Computed values

We ran r2SCAN+U on triclinic Fe4LuRaO7 in P1, No. 1 and found that its distance to the next valence band of its spin is 0.10 eV. We ran r2SCAN+U on AlCrF6 in P-31c and found that its distance to the next valence band of its spin is 0.01 eV. We ran r²SCAN on cubic Cu3BaNa4F12 in Im-3, No. 204 and found that its distance to the next valence band of its spin is 0.00 eV and its distance to the valence top of the other spin is 0.03 eV. When tetragonal MnRbI2Cl in P4/mmm, No. 123 is calculated with r2SCAN+U+rVV10, the distance to the next valence band of its spin is 0.24 eV. We ran r2SCAN+U on tetragonal PaFe2LaO8 in I-4m2, No. 119 and found that its distance to the next valence band of its spin is 0.15 eV. We ran r2SCAN+rVV10 on orthorhombic TiMnK2S4 in Fddd, No. 70 and found that its distance to the next valence band of its spin is 0.23 eV. When trigonal MoV2K3O8 in P-3m1, No. 164 is calculated with r2SCAN+U, the distance to the next valence band of its spin is 0.11 eV. We ran r²SCAN on orthorhombic SrTe2F11 in Ibam, No. 72 and found that its distance to the next valence band of its spin is 0.02 eV. When orthorhombic lithium manganese phosphate in Cmcm, No. 63 is calculated with r2SCAN+U, the distance to the next valence band of its spin is 0.03 eV. We ran r²SCAN on monoclinic CrHgSeO6 in C2, No. 5 and found that its distance to the next valence band of its spin is 0.05 eV. When monoclinic MnCa2N2 in C2/m, No. 12 is calculated with r²SCAN, the distance to the next valence band of its spin is 0.00 eV. We ran r²SCAN on orthorhombic FeAg2GeSe4 in Pmn2_1, No. 31 and found that its distance to the next valence band of its spin is 0.00 eV.